When tetragonal YCuSb2(100) (P4/nmm) (t_film = 6.4 Å) is calculated with rev-vdW-DF2, the work function is 4.42 eV.